Q: What does MACE-MPA-0 (machine-learned potential) give for orthorhombic BaSi2 ((010) biaxial strain, ε = +1.6%)?
A: The strain-induced change in total energy is 2.908 meV atom⁻¹ and the avg. in-plane stress (+ = tension) is 0.961 GPa.

Task: estimate the r2SCAN result for ordered Mo0.75W0.25O3 [Cm, no. 8] ((001) biaxial strain, ε = +2.4%).
Answer: strain-induced change in total energy 4.953 meV atom⁻¹

Q: What does LDA give for BAlAs2 [Pmm2, no. 25] ((001) biaxial strain, ε = +1.5%)?
A: The strain-induced change in total energy is 4.177 meV atom⁻¹ and the avg. in-plane stress (+ = tension) is 2.508 GPa.

Q: What does GAM give for MgO2 [Pa-3] (-3% biaxial strain in the (001) plane)?
A: The strain-induced change in total energy is 16.36 meV atom⁻¹ and the avg. in-plane stress (+ = tension) is -9.018 GPa.

Q: What does PET-MAD-S 1.6 (machine-learned potential) give for ordered Sn0.125Si0.875 [P3m1, no. 156] (+3.6% biaxial strain in (0001), no Poisson relaxation)?
A: The strain-induced change in total energy is 31.83 meV atom⁻¹ and the avg. in-plane stress (+ = tension) is 6.050 GPa.

Q: What does PET-OMAD-S+D3(BJ) (machine-learned potential) give for ZnCN2 [I-42d, no. 122] (uniaxial strain ε = -0.5% along [110])?
A: The strain-induced change in total energy is 0.052 meV atom⁻¹ and the σ_uniaxial (tensile > 0) is -0.259 GPa.

Q: What does PET-OMAD-S (machine-learned potential) give for alpha-quartz SiO2 ([1-100]–[0001] shear strain: +2.25%)?
A: The strain-induced change in total energy is 1.111 meV atom⁻¹ and the shearing stress is 1.231 GPa.

Q: What does optB88-vdW give for La3CdO [Pm-3m, no. 221] (uniaxial [110] strain of +2%, laterally clamped)?
A: The strain-induced change in total energy is 3.487 meV atom⁻¹ and the σ_uniaxial (tensile > 0) is 2.089 GPa.

Q: What does BEEF-vdW give for wolframite-type VInO4 [P2/c, no. 13] ((001) biaxial strain, ε = +1.5%)?
A: The strain-induced change in total energy is 3.268 meV atom⁻¹ and the avg. in-plane stress (+ = tension) is 3.233 GPa.

Task: estimate the MACE-MPA-0 (machine-learned potential) result for TiAgB [Cmcm] (+2.4% biaxial strain in the (100) plane, other dimensions held).
Answer: strain-induced change in total energy 14.17 meV atom⁻¹ and avg. in-plane stress (+ = tension) 6.798 GPa

Q: What does MACE-MPA-0 (machine-learned potential) give for Sc2PbTiO6 [R3] (+3.6% biaxial strain in the (0001) plane)?
A: The strain-induced change in total energy is 28.20 meV atom⁻¹ and the avg. in-plane stress (+ = tension) is 9.497 GPa.

Task: estimate the SevenNet-l3i5 (machine-learned potential) result for GaCo3Mg2 [R-3m, no. 166] ((0001) biaxial strain, ε = -1%).
Answer: strain-induced change in total energy 1.589 meV atom⁻¹ and avg. in-plane stress (+ = tension) -1.857 GPa

Task: estimate the r2SCAN+D3(BJ) result for Sn2HfS4Se2 [Cm, no. 8] ((001) biaxial strain, ε = -2.4%).
Answer: strain-induced change in total energy 13.71 meV atom⁻¹ and avg. in-plane stress (+ = tension) -3.941 GPa

Q: What does PBEsol give for Ir4P4Te3S [R3] (+1.5% biaxial strain in the (0001) plane)?
A: The strain-induced change in total energy is 7.069 meV atom⁻¹ and the avg. in-plane stress (+ = tension) is 4.212 GPa.

Q: What does r2SCAN give for In2ScGaN4 [Cm, no. 8] ((100) biaxial strain, ε = +2%)?
A: The strain-induced change in total energy is 12.25 meV atom⁻¹ and the avg. in-plane stress (+ = tension) is 8.186 GPa.

Q: What does r2SCAN give for ZnGaInO4 [R3m, no. 160] ((0001) biaxial strain, ε = -2%)?
A: The strain-induced change in total energy is 9.343 meV atom⁻¹ and the avg. in-plane stress (+ = tension) is -6.492 GPa.

Task: estimate the PBEsol result for B1 CdS (uniaxial strain ε = -0.5% along [110]).
Answer: strain-induced change in total energy 0.159 meV atom⁻¹ and σ_uniaxial (tensile > 0) -0.484 GPa

Task: estimate the LDA result for Ga2NAs [P3m1, no. 156] ((11-20) biaxial strain, ε = +1.5%).
Answer: strain-induced change in total energy 3.803 meV atom⁻¹ and avg. in-plane stress (+ = tension) 2.740 GPa

Task: estimate the mBEEF result for AuLiH2 [R-3m, no. 166] (uniaxial strain ε = +1.5% along [0001]).
Answer: strain-induced change in total energy -0.172 meV atom⁻¹ and σ_uniaxial (tensile > 0) 1.072 GPa

Q: What does MACE-MPA-0 (machine-learned potential) give for AlCuSe2 [P4_2/m, no. 84] ((001) biaxial strain, ε = +1.5%)?
A: The strain-induced change in total energy is 0.666 meV atom⁻¹ and the avg. in-plane stress (+ = tension) is 0.238 GPa.

Task: estimate the rVV10 result for BiYO2I2 [P4mm, no. 99] (+3% biaxial strain in (001), no Poisson relaxation).
Answer: strain-induced change in total energy 18.81 meV atom⁻¹ and avg. in-plane stress (+ = tension) 3.771 GPa

Q: What does GAM give for In3AgSb2Te2 [P-4m2, no. 115] (+3% biaxial strain in (001), no Poisson relaxation)?
A: The strain-induced change in total energy is 12.33 meV atom⁻¹ and the avg. in-plane stress (+ = tension) is 1.688 GPa.

Q: What does LDA give for NaBC [P6_3/mmc, no. 194] ((0001) biaxial strain, ε = -3%)?
A: The strain-induced change in total energy is 33.31 meV atom⁻¹ and the avg. in-plane stress (+ = tension) is -20.88 GPa.

Task: estimate the MACE-MPA-0 (machine-learned potential) result for GaCuNiLa [R3m, no. 160] (uniaxial strain ε = +3% along [1-100]).
Answer: strain-induced change in total energy 4.506 meV atom⁻¹ and σ_uniaxial (tensile > 0) 2.444 GPa